r²SCAN gives Pd4InGe (palladium indium germanide) in Pnma a magnitude of e²qQ/h at the Ge site of 14.5 MHz and a highest Ge NQR frequency of 2.41 MHz.

r²SCAN predicts that Zr2PdZn2 in P4/mbm has a zirconium 4d occupation number per atom of 3.3, an occupied Zr 4d band centre relative to EF of -1.62 eV, a palladium 4d occupation number per atom of 9.3, an occupied Pd 4d band centre relative to EF of -3.10 eV, a zinc 3d occupation number per atom of 9.9 and an occupied Zn 3d band centre relative to EF of -7.20 eV.

r²SCAN gives the Mg-Ti-Au compound MgTiAu4 in P4/mmm a formation energy of -0.46 eV per atom.

r2SCAN+rVV10 predicts that YGaBr (yttrium gallium bromide) in P-3m1 has an ε2^inter(0.5 eV) of 0.80, an ε2^inter(0.75 eV) of 0.41, an ε2^inter(1 eV) of 2.0, an ε2^inter(1.25 eV) of 9.7, an ε2^inter(1.5 eV) of 6.8 and an ε2^inter(2 eV) of 21.

r²SCAN gives the Mg-Cu-Al compound Mg2Cu2Al3 in C2/m an average Bader volume per Mg atom of 6.6 Å3, an average Bader volume per Cu atom of 27.4 Å3 and an average Bader volume per Al atom of 15.2 Å3.

r²SCAN predicts that the Y-Sn compound Y5Sn3 in P6_3/mcm has a real permittivity ε′ at 633 nm of 4.4 and an imaginary permittivity ε″ at 633 nm of 19.

r²SCAN predicts that the Ag-Ga-Sn compound AgGa4Sn in C2/m has an Ag 4d partial density of states at the Fermi level per eV per Ag atom of 0.062, a Ga 4s partial density of states at the Fermi level per eV per Ga atom of 0.081, a Ga 4p partial density of states at the Fermi level per eV per Ga atom of 0.34, a Sn 5s partial density of states at the Fermi level per eV per Sn atom of 0.043 and a Sn 5p partial density of states at the Fermi level per eV per Sn atom of 0.25.

r²SCAN gives ScZr2Si2 in P4/mbm a formation energy of -0.87 eV per atom.

r²SCAN predicts that AgGa14Al in P4/mmm (remark: metallic, and in good metals electrons carry most of the heat) has a ratio of bulk to shear moduli (K/G) of 9.30, a longitudinal elastic wave velocity (vl) of 3.30 km s⁻¹, a transverse wave speed cT of 1.01 km s⁻¹, a Debye velocity of 1.15 km s⁻¹, a Debye characteristic temperature of 132 K and a theoretical minimum κL of 0.44 W m⁻¹ K⁻¹.

r2SCAN+rVV10 predicts that Tl2Pu2HfSe6 (thallium plutonium hafnium selenide) in C2/m has a magnitude of the spin contribution to the plutonium magnetic moment in the presence of SOC of 4.62 μB and a net spin magnetic moment including spin–orbit interaction of 9.70 μB per formula unit.

r²SCAN predicts that Cu5ScS4 (copper scandium sulfide) in Immm has a bulk modulus (K) of 96.8 GPa.

r²SCAN predicts that Ru2AlP (ruthenium aluminum phosphide) in P4/mmm has a color coordinate L* of 70, a CIELAB a* of 2, a b* coordinate in CIELAB colour space of -10 and a chroma in the CIE L*a*b* colour space of 10.

r2SCAN+rVV10 shifted to the HSE06 gap gives K2S3Sb2Te in P1 a calculated blueshift of the absorption onset from the bandgap of 0.16 eV and an optical absorption edge at 10 μm⁻¹ (direct transitions only) of 1.96 eV.

r2SCAN+rVV10 predicts that Cs3NaAu2As2 (cesium sodium gold arsenide) in Pm has an electric field gradient Vzz at Na of 1.08 ×10²¹ V/m², a ηQ(Na) of 0.66, a magnitude of e²qQ/h at the Na site of 2.73 MHz and a highest Na NQR frequency of 1.46 MHz.

r²SCAN predicts that the La-Ga compound LaGa4 in Imma has a reflectance at 450 nm of 67 %, a reflectance at 550 nm of 72 %, a reflectance at 633 nm of 72 % and a reflectance at 650 nm of 73 %.

r²SCAN predicts that the Au-Ga-Sn compound Au6Ga2Sn in C2/m has an average Bader volume per Au atom of 21.5 Å3, an average Bader volume per Ga atom of 13.0 Å3 and an average Bader volume per Sn atom of 18.1 Å3.